Calculated properties

| Formula | Symmetry | System | Method | Result |
|---|---|---|---|---|
| zinc-blende aluminum arsenide | F-43m | - | AMSET without the carriers' screening of phonons (r2SCAN's bands fitted to HSE06's, with spin-orbit coupling) | polar optical phonon (POP) fraction of intrinsic electron scattering at 600 K 87 %; n-type power factor anisotropy at 600 K (AMSET, best-axis peak over worst-axis value at the same doping) 1.0; (S²σ)_max along the best-performing axis (n-type, T = 600 K, AMSET) 26.2 μW/(cm K²); AMSET n-type conductivity at 600 K for n = 10¹⁹ cm⁻³ 123 S/cm; μn from AMSET at 600 K and 10¹⁹ electrons/cm³ 77 cm²/(V s) |
| spinel magnesium indium sulfide | - | - | AMSET without the carriers' screening of phonons (r2SCAN's bands fitted to HSE06's, with spin-orbit coupling) | polar optical phonon (POP) fraction of intrinsic electron scattering at 600 K 99 %; n-type power factor anisotropy at 600 K (AMSET, best-axis peak over worst-axis value at the same doping) 1.0; (S²σ)_max along the best-performing axis (n-type, T = 600 K, AMSET) 10.8 μW/(cm K²); AMSET n-type conductivity at 600 K for n = 10¹⁹ cm⁻³ 34 S/cm; μn from AMSET at 600 K and 10¹⁹ electrons/cm³ 21 cm²/(V s) |
| NaInSe2 (sodium indium selenide) | R-3m | - | AMSET without the carriers' screening of phonons (r2SCAN's bands fitted to HSE06's, with spin-orbit coupling) | polar optical phonon (POP) fraction of intrinsic electron scattering at 600 K 96 %; n-type power factor anisotropy at 600 K (AMSET, best-axis peak over worst-axis value at the same doping) 1.7; (S²σ)_max along the best-performing axis (n-type, T = 600 K, AMSET) 11.0 μW/(cm K²); AMSET n-type conductivity at 600 K for n = 10¹⁹ cm⁻³ 32 S/cm; μn from AMSET at 600 K and 10¹⁹ electrons/cm³ 20 cm²/(V s) |
| CaIr2P2 | P3221 | - | AMSET without the carriers' screening of phonons (r2SCAN's bands fitted to HSE06's, with spin-orbit coupling) | polar optical phonon (POP) fraction of intrinsic electron scattering at 600 K 81 %; n-type power factor anisotropy at 600 K (AMSET, best-axis peak over worst-axis value at the same doping) 2.1; (S²σ)_max along the best-performing axis (n-type, T = 600 K, AMSET) 114.9 μW/(cm K²); AMSET n-type conductivity at 600 K for n = 10¹⁹ cm⁻³ 45 S/cm; μn from AMSET at 600 K and 10¹⁹ electrons/cm³ 27 cm²/(V s) |
| Rb2CuTaTe4 (rubidium copper tantalum telluride) | Fddd | - | AMSET without the carriers' screening of phonons (r2SCAN's bands fitted to HSE06's, with spin-orbit coupling) | polar optical phonon (POP) fraction of intrinsic electron scattering at 600 K 99 %; n-type power factor anisotropy at 600 K (AMSET, best-axis peak over worst-axis value at the same doping) 26.9; (S²σ)_max along the best-performing axis (n-type, T = 600 K, AMSET) 5.1 μW/(cm K²); AMSET n-type conductivity at 600 K for n = 10¹⁹ cm⁻³ 3 S/cm; μn from AMSET at 600 K and 10¹⁹ electrons/cm³ 2 cm²/(V s) |
| SrP3 (strontium phosphide) | C2/m | - | AMSET without the carriers' screening of phonons (r2SCAN's bands fitted to HSE06's, with spin-orbit coupling) | polar optical phonon (POP) fraction of intrinsic electron scattering at 600 K 95 %; n-type power factor anisotropy at 600 K (AMSET, best-axis peak over worst-axis value at the same doping) 3.2; (S²σ)_max along the best-performing axis (n-type, T = 600 K, AMSET) 24.5 μW/(cm K²); AMSET n-type conductivity at 600 K for n = 10¹⁹ cm⁻³ 50 S/cm; μn from AMSET at 600 K and 10¹⁹ electrons/cm³ 31 cm²/(V s) |
| ordered Mg0.5Hg0.5Te | R3m | - | AMSET without the carriers' screening of phonons (r2SCAN's bands fitted to HSE06's, with spin-orbit coupling) | polar optical phonon (POP) fraction of intrinsic electron scattering at 600 K 96 %; n-type power factor anisotropy at 600 K (AMSET, best-axis peak over worst-axis value at the same doping) 1.9; (S²σ)_max along the best-performing axis (n-type, T = 600 K, AMSET) 4.3 μW/(cm K²); AMSET n-type conductivity at 600 K for n = 10¹⁹ cm⁻³ 278 S/cm; μn from AMSET at 600 K and 10¹⁹ electrons/cm³ 174 cm²/(V s) |
| tetraindium triselenide | Pnnm | temperature: 600, bands: hse06, carriers: electrons, doping: 19 | AMSET (r2SCAN's bands fitted to HSE06's, with spin-orbit coupling) | polar optical phonon (POP) fraction of intrinsic electron scattering at 600 K 97 %; electron POP scattering rate at 600 K (undoped crystal) 82.1 per ps; n-type Seebeck coefficient S (10¹⁹ cm⁻³, 600 K, AMSET) -193 μV/K |
| Ag2Ga2SeS3 | C2 | - | AMSET without the carriers' screening of phonons (r2SCAN's bands fitted to HSE06's, with spin-orbit coupling) | polar optical phonon (POP) fraction of intrinsic electron scattering at 600 K 93 %; n-type power factor anisotropy at 600 K (AMSET, best-axis peak over worst-axis value at the same doping) 1.1; (S²σ)_max along the best-performing axis (n-type, T = 600 K, AMSET) 4.6 μW/(cm K²); AMSET n-type conductivity at 600 K for n = 10¹⁹ cm⁻³ 133 S/cm; μn from AMSET at 600 K and 10¹⁹ electrons/cm³ 83 cm²/(V s) |
| cinnabar-type HgSe | P3221 | - | AMSET without the carriers' screening of phonons (r2SCAN's bands fitted to HSE06's, with spin-orbit coupling) | polar optical phonon (POP) fraction of intrinsic electron scattering at 600 K 98 %; n-type power factor anisotropy at 600 K (AMSET, best-axis peak over worst-axis value at the same doping) 1.2; (S²σ)_max along the best-performing axis (n-type, T = 600 K, AMSET) 7.5 μW/(cm K²); AMSET n-type conductivity at 600 K for n = 10¹⁹ cm⁻³ 48 S/cm; μn from AMSET at 600 K and 10¹⁹ electrons/cm³ 30 cm²/(V s) |
| Li2HgGeO4 | I-42m | - | AMSET without the carriers' screening of phonons (r2SCAN's bands fitted to HSE06's, with spin-orbit coupling) | polar optical phonon (POP) fraction of intrinsic electron scattering at 600 K 96 %; n-type power factor anisotropy at 600 K (AMSET, best-axis peak over worst-axis value at the same doping) 1.1; (S²σ)_max along the best-performing axis (n-type, T = 600 K, AMSET) 2.0 μW/(cm K²); AMSET n-type conductivity at 600 K for n = 10¹⁹ cm⁻³ 24 S/cm; μn from AMSET at 600 K and 10¹⁹ electrons/cm³ 15 cm²/(V s) |
| Sc2Se2S | C2/m | - | AMSET without the carriers' screening of phonons (r2SCAN's bands fitted to HSE06's, with spin-orbit coupling) | polar optical phonon (POP) fraction of intrinsic electron scattering at 600 K 99 %; n-type power factor anisotropy at 600 K (AMSET, best-axis peak over worst-axis value at the same doping) 1.5; (S²σ)_max along the best-performing axis (n-type, T = 600 K, AMSET) 14.2 μW/(cm K²); AMSET n-type conductivity at 600 K for n = 10¹⁹ cm⁻³ 28 S/cm; μn from AMSET at 600 K and 10¹⁹ electrons/cm³ 18 cm²/(V s) |
| AgMg2InS4 (silver magnesium indium sulfide) | Cm | - | AMSET without the carriers' screening of phonons (r2SCAN's bands fitted to HSE06's, with spin-orbit coupling) | polar optical phonon (POP) fraction of intrinsic electron scattering at 600 K 95 %; n-type power factor anisotropy at 600 K (AMSET, best-axis peak over worst-axis value at the same doping) 1.7; (S²σ)_max along the best-performing axis (n-type, T = 600 K, AMSET) 3.7 μW/(cm K²); AMSET n-type conductivity at 600 K for n = 10¹⁹ cm⁻³ 55 S/cm; μn from AMSET at 600 K and 10¹⁹ electrons/cm³ 34 cm²/(V s) |
| monoclinic Cu2SiS3 | - | - | AMSET without the carriers' screening of phonons (r2SCAN's bands fitted to HSE06's, with spin-orbit coupling) | polar optical phonon (POP) fraction of intrinsic electron scattering at 600 K 80 %; n-type power factor anisotropy at 600 K (AMSET, best-axis peak over worst-axis value at the same doping) 2.3; (S²σ)_max along the best-performing axis (n-type, T = 600 K, AMSET) 8.3 μW/(cm K²); AMSET n-type conductivity at 600 K for n = 10¹⁹ cm⁻³ 76 S/cm; μn from AMSET at 600 K and 10¹⁹ electrons/cm³ 47 cm²/(V s) |
| MgHfN2 | I41/amd | - | AMSET without the carriers' screening of phonons (r2SCAN's bands fitted to HSE06's, with spin-orbit coupling) | polar optical phonon (POP) fraction of intrinsic electron scattering at 600 K 98 %; n-type power factor anisotropy at 600 K (AMSET, best-axis peak over worst-axis value at the same doping) 5.3; (S²σ)_max along the best-performing axis (n-type, T = 600 K, AMSET) 5.9 μW/(cm K²); AMSET n-type conductivity at 600 K for n = 10¹⁹ cm⁻³ 82 S/cm; μn from AMSET at 600 K and 10¹⁹ electrons/cm³ 51 cm²/(V s) |
| chalcopyrite zinc silicon arsenide | I-42d | - | AMSET without the carriers' screening of phonons (r2SCAN's bands fitted to HSE06's, with spin-orbit coupling) | polar optical phonon (POP) fraction of intrinsic electron scattering at 600 K 90 %; n-type power factor anisotropy at 600 K (AMSET, best-axis peak over worst-axis value at the same doping) 1.2; (S²σ)_max along the best-performing axis (n-type, T = 600 K, AMSET) 74.1 μW/(cm K²); AMSET n-type conductivity at 600 K for n = 10¹⁹ cm⁻³ 202 S/cm; μn from AMSET at 600 K and 10¹⁹ electrons/cm³ 126 cm²/(V s) |
| Mg2GaPN4 | Pmn2_1 | - | AMSET without the carriers' screening of phonons (r2SCAN's bands fitted to HSE06's, with spin-orbit coupling) | polar optical phonon (POP) fraction of intrinsic electron scattering at 600 K 87 %; n-type power factor anisotropy at 600 K (AMSET, best-axis peak over worst-axis value at the same doping) 2.0; (S²σ)_max along the best-performing axis (n-type, T = 600 K, AMSET) 3.9 μW/(cm K²); AMSET n-type conductivity at 600 K for n = 10¹⁹ cm⁻³ 56 S/cm; μn from AMSET at 600 K and 10¹⁹ electrons/cm³ 35 cm²/(V s) |
| MgBeSi2P4 | I-4 | - | AMSET without the carriers' screening of phonons (r2SCAN's bands fitted to HSE06's, with spin-orbit coupling) | polar optical phonon (POP) fraction of intrinsic electron scattering at 600 K 88 %; n-type power factor anisotropy at 600 K (AMSET, best-axis peak over worst-axis value at the same doping) 1.2; (S²σ)_max along the best-performing axis (n-type, T = 600 K, AMSET) 28.5 μW/(cm K²); AMSET n-type conductivity at 600 K for n = 10¹⁹ cm⁻³ 125 S/cm; μn from AMSET at 600 K and 10¹⁹ electrons/cm³ 78 cm²/(V s) |
| Mg2ZnSe2S | Cmc2_1 | - | AMSET without the carriers' screening of phonons (r2SCAN's bands fitted to HSE06's, with spin-orbit coupling) | polar optical phonon (POP) fraction of intrinsic electron scattering at 600 K 94 %; n-type power factor anisotropy at 600 K (AMSET, best-axis peak over worst-axis value at the same doping) 1.1; (S²σ)_max along the best-performing axis (n-type, T = 600 K, AMSET) 3.3 μW/(cm K²); AMSET n-type conductivity at 600 K for n = 10¹⁹ cm⁻³ 76 S/cm; μn from AMSET at 600 K and 10¹⁹ electrons/cm³ 47 cm²/(V s) |
| strontianite (SrCO3) | Pnma | - | AMSET without the carriers' screening of phonons (r2SCAN's bands fitted to HSE06's, with spin-orbit coupling) | polar optical phonon (POP) fraction of intrinsic electron scattering at 600 K 99 %; n-type power factor anisotropy at 600 K (AMSET, best-axis peak over worst-axis value at the same doping) 1.2; (S²σ)_max along the best-performing axis (n-type, T = 600 K, AMSET) 1.1 μW/(cm K²); AMSET n-type conductivity at 600 K for n = 10¹⁹ cm⁻³ 3 S/cm; μn from AMSET at 600 K and 10¹⁹ electrons/cm³ 2 cm²/(V s) |
| half-Heusler HfNiSn | F-43m | - | AMSET without the carriers' screening of phonons (r2SCAN's bands fitted to HSE06's, with spin-orbit coupling) | polar optical phonon (POP) fraction of intrinsic electron scattering at 600 K 98 %; n-type power factor anisotropy at 600 K (AMSET, best-axis peak over worst-axis value at the same doping) 1.0; (S²σ)_max along the best-performing axis (n-type, T = 600 K, AMSET) 86.9 μW/(cm K²); AMSET n-type conductivity at 600 K for n = 10¹⁹ cm⁻³ 179 S/cm; μn from AMSET at 600 K and 10¹⁹ electrons/cm³ 108 cm²/(V s) |
| ottemannite tin sesquisulfide | - | - | AMSET without the carriers' screening of phonons (r2SCAN's bands fitted to HSE06's, with spin-orbit coupling) | polar optical phonon (POP) fraction of intrinsic electron scattering at 600 K 93 %; n-type power factor anisotropy at 600 K (AMSET, best-axis peak over worst-axis value at the same doping) 2.5; (S²σ)_max along the best-performing axis (n-type, T = 600 K, AMSET) 21.6 μW/(cm K²); AMSET n-type conductivity at 600 K for n = 10¹⁹ cm⁻³ 19 S/cm; μn from AMSET at 600 K and 10¹⁹ electrons/cm³ 12 cm²/(V s) |
| Na2AuSb (sodium gold antimonide) | Cmcm | - | AMSET without the carriers' screening of phonons (r2SCAN's bands fitted to HSE06's, with spin-orbit coupling) | polar optical phonon (POP) fraction of intrinsic electron scattering at 600 K 95 %; n-type power factor anisotropy at 600 K (AMSET, best-axis peak over worst-axis value at the same doping) 6.9; (S²σ)_max along the best-performing axis (n-type, T = 600 K, AMSET) 37.1 μW/(cm K²); AMSET n-type conductivity at 600 K for n = 10¹⁹ cm⁻³ 114 S/cm; μn from AMSET at 600 K and 10¹⁹ electrons/cm³ 71 cm²/(V s) |
| Cd3Te2S | P3m1 | - | AMSET without the carriers' screening of phonons (r2SCAN's bands fitted to HSE06's, with spin-orbit coupling) | polar optical phonon (POP) fraction of intrinsic electron scattering at 600 K 97 %; n-type power factor anisotropy at 600 K (AMSET, best-axis peak over worst-axis value at the same doping) 1.1; (S²σ)_max along the best-performing axis (n-type, T = 600 K, AMSET) 3.9 μW/(cm K²); AMSET n-type conductivity at 600 K for n = 10¹⁹ cm⁻³ 162 S/cm; μn from AMSET at 600 K and 10¹⁹ electrons/cm³ 101 cm²/(V s) |